Computed values

cubic Ag(110)/tetragonal AgGaSe2(101) stack by r²SCAN+rVV10 => minimum interfacial distance 2.62 Å, interface dipole potential step ΔV -0.783 eV
rhombohedral GaF3(0001)/cubic SiC2N4(111) stack by r²SCAN+rVV10 => minimum interfacial distance 1.68 Å, interface dipole potential step ΔV 1.20 eV
hexagonal WB2(0001)/monoclinic V2O5(001) stack by r²SCAN+rVV10 => minimum interfacial distance 2.02 Å, interface dipole potential step ΔV -2.30 eV
cubic Cr(110)/rhombohedral ZnTiO3(10-14) stack by r²SCAN+rVV10 => minimum interfacial distance 1.96 Å, interface dipole potential step ΔV 0.395 eV
tetragonal PaAs2(001)/monoclinic Ag2SiS3(001) stack by r²SCAN+rVV10 => minimum interfacial distance 2.52 Å, interface dipole potential step ΔV 0.258 eV
cubic BaNbO3(100)/InSe(0001) (P-6m2) stack by r²SCAN+rVV10 => minimum interfacial distance 3.10 Å, interface dipole potential step ΔV -2.14 eV
Fm-3m Cu(110) on P21/c La2SiO5(100) by r²SCAN+rVV10 => minimum interfacial distance 2.13 Å, interface dipole potential step ΔV 2.45 eV
orthorhombic ScSi(001)/cubic LaNi2(100) stack, coincidence cell 4 by r²SCAN+rVV10 => minimum interfacial distance 2.25 Å